compound & space group & method & remark & theoretical bandgap energy [eV] \\
\hline
KTi2F7 & Cmmm & HSE06 & doubtful & 2.14 \\